Calculated properties

trigonal KSrCuF6 (P312); DFT-r2SCAN; electron density of states mass: 49 m_e; effective density of conduction states at 300 K: 8.6e+21 per cm³; distance to the next conduction band of its spin: 0.00 eV; hole density of states mass: 40 m_e; effective density of valence states at 300 K: 6.4e+21 per cm³; distance to the next valence band of its spin: 0.00 eV
monoclinic C8H5NO8U (C2/c); r2SCAN+rVV10; electron density of states mass: 44 m_e; effective density of conduction states at 300 K: 7.4e+21 per cm³; distance to the next conduction band: 0.00 eV; hole mass: 3.1 m_e; hole density of states mass: 4.4 m_e; effective density of valence states at 300 K: 2.3e+20 per cm³
orthorhombic Rb2SnP2 (Ibam); r2SCAN+rVV10; electron density of states mass: 2.9 m_e; effective density of conduction states at 300 K: 1.2e+20 per cm³; distance to the next conduction band: 0.03 eV; hole mass: 1.4 m_e; hole density of states mass: 1.6 m_e; effective density of valence states at 300 K: 4.9e+19 per cm³
CsHgAuS2 (Cmme); r2SCAN+rVV10; electron density of states mass: 0.62 m_e; effective density of conduction states at 300 K: 1.2e+19 per cm³; distance to the next conduction band: 0.17 eV; hole mass: 0.81 m_e; hole density of states mass: 1.1 m_e; effective density of valence states at 300 K: 3.1e+19 per cm³
monoclinic Na3Rh2VSe6 (C2/m); DFT-r2SCAN; electron density of states mass: 1.6 m_e; effective density of conduction states at 300 K: 5e+19 per cm³; distance to the next conduction band of its spin: 0.75 eV; distance to the conduction bottom of the other spin: 0.62 eV; hole mass: 1.7 m_e; hole density of states mass: 2.1 m_e
orthorhombic K2CdPb (Cmcm); DFT-r2SCAN; electron density of states mass: 0.75 m_e; effective density of conduction states at 300 K: 1.6e+19 per cm³; distance to the next conduction band: 0.33 eV; hole mass: 0.66 m_e; hole density of states mass: 0.78 m_e; effective density of valence states at 300 K: 1.7e+19 per cm³
monoclinic GdICl2 (C2/m); r2SCAN+rVV10; electron density of states mass: 48 m_e; effective density of conduction states at 300 K: 8.4e+21 per cm³; distance to the next conduction band of its spin: 0.02 eV; hole mass: 4.9 m_e; hole mass within layers: 8.0 m_e; hole density of states mass: 8.6 m_e
trigonal BiAlV2O8 (P-3m1); DFT-r2SCAN; electron density of states mass: 5.3 m_e; effective density of conduction states at 300 K: 3.1e+20 per cm³; distance to the next conduction band: 0.00 eV; hole mass: 1.6 m_e; hole density of states mass: 3.9 m_e; effective density of valence states at 300 K: 2e+20 per cm³
monoclinic Sr3O2Cl2 (C2/m); r2SCAN+rVV10; electron density of states mass: 0.43 m_e; effective density of conduction states at 300 K: 7.2e+18 per cm³; distance to the next conduction band: 0.76 eV; hole mass: 6.9 m_e; hole density of states mass: 13 m_e; effective density of valence states at 300 K: 1.2e+21 per cm³
hexagonal Nb4H3S8 (P-6m2); r2SCAN+rVV10; electron density of states mass: 3.6 m_e; effective density of conduction states at 300 K: 1.7e+20 per cm³; distance to the next conduction band of its spin: 0.08 eV; hole mass: 4.9 m_e; hole density of states mass: 5.2 m_e; effective density of valence states at 300 K: 2.9e+20 per cm³
Na2SnBr6 (P-31m); r2SCAN+rVV10; electron density of states mass: 0.66 m_e; effective density of conduction states at 300 K: 1.3e+19 per cm³; distance to the next conduction band: 3.81 eV; hole mass: 2.5 m_e; hole density of states mass: 4.5 m_e; effective density of valence states at 300 K: 2.4e+20 per cm³
orthorhombic RbKPt2O4 (Amm2); DFT-r2SCAN; electron density of states mass: 16 m_e; effective density of conduction states at 300 K: 1.7e+21 per cm³; distance to the next conduction band of its spin: 0.01 eV; hole mass: 1.3 m_e; hole density of states mass: 8.9 m_e; effective density of valence states at 300 K: 6.7e+20 per cm³